Simulation summary

formula, space group, method, B_0 [GPa], measured
CaV₂O₆, C2/m, r2SCAN+rVV10, 91, -
Li₆Nb₄Mn₅H₃₀, I-4, r2SCAN, 101, -
VMoSiO₅, C2/c, r2SCAN+U, 183, -
Na3CaY3Te7, R3m, r2SCAN+rVV10, 34, -
Lu₂SiBr₂, P-3m1, r2SCAN+D4, 26, -
SrCaThPo₄, P2/m, r2SCAN, 23, -
tetragonal PdF₂, -, r2SCAN, 100, -
TaBeB, P63/mmc, r2SCAN, 254, -
diopside-type CaMgGe₂O₆, -, r2SCAN, 106, -
Mo8O21, Pc, r2SCAN+U, 40, -
MgF2, Pbcn, r2SCAN, 102, bulk modulus 69 GPa (α-PbO2 type)
NaMgAs, P4/nmm, r2SCAN, 37, -